According to DFT-LDA, a (10-10) slab of HfMgSc$_2$ (R-3m) (9.2 Å thick layer) has a WF of 2.9 eV.

At the DFT-LDA level, a (010) film of ScAlO3 (about 8 Å thick (on the ordered crystal's own axes)) shows an ionization potential (IP) of 5.7 eV.

At the HSE06 hybrid DFT level, neutral P$_{\mathrm{Mn}}$ in MnNi$_5$P (P4/mmm) (28 atoms/cell) shows a density of states within about 0.4 eV of the Fermi energy of 0.273 states/eV per atom, a spin polarization ratio near the Fermi energy of -3.02 %, a cell spin magnetic moment of 15.11 μ_B and a max. atomic spin moment m$_s$ of 4.221 μ_B.

At the rVV10 level, Ga$_{\mathrm{Sn}}$ in Hf$_3$S$_2$Se$_8$Sn$_2$ (P-3m1) (substitution level 1/6) shows an energy of substitution of 0.5 eV.

According to SevenNet-l3i5 (machine-learned potential), GaGeSb (R-3m) has a lowest Γ-point phonon frequency excluding acoustic modes (imaginary reported as negative) of 43.12 1/cm.

At the PBEsol+D3(BJ) level, Si substituting for Ga in NaGaTe2 (I-42d) (1 in 8) (remark: doubtful: it includes the strain energy of another functional's geometry) shows an energy of substitution of 1.7 eV.

According to r2SCAN meta-GGA, Mg substituting for Ca (next to 8 Au, 4 Bi and 2 Ca) in Ca2Au3Bi (P6/mmm) (8.33% Mg) (remark: doubtful) has a density of states within about 0.4 eV of the Fermi energy of 0.309 states/eV per atom.

According to DFT (PBEsol), a (11-20) surface slab of C$_2$TeY$_4$ (~7 Å thick, indexed on the ordered crystal's axes, outermost Te replaced by Se) has an avg. NN distance r$_{NN}$ of 2.384 Å, a geometric thickness (center to center of the outermost atoms) of 6.037 Å and a nearest-neighbour distance from a substitution site to the rest of the slab of 2.952 Å.